Computed values

Compound & Space group & Case & Theory & Remark & Magnetization M [μ_B/atom] \\
\hline
NiO$_2$Rb$_2$ & I4/mmm & - & LAK & - & 0.41 \\
ordered FeSe$_{0.5}$Te$_{0.5}$ & P$\bar{6}$m2 & - & r²SCAN & - & 1.18 \\
CrN$_2$Ta & P4/mmm & +4.5% biaxial (001) strain at constant perpendicular cell length & optB86b-vdW & - & 0.68 \\
Co2InSn & P4mm & at 4 GPa & r²SCAN & - & 0.63 \\
As$_2$FeGaO$_6$ & R3 & - & PBEsol & - & 0.50 \\
gamma-HMnO$_2$ & P2$_1$/c & under +1.5% shear between [100] and [010] & mBJ & - & 0.00 \\
Mg$_3$MnO$_{16}$V$_8$ & Cm & - & r²SCAN & - & 0.18 \\
FeNbS$_4$ & - & two-dimensional crystal & PBE & not the ground state & 0.00 \\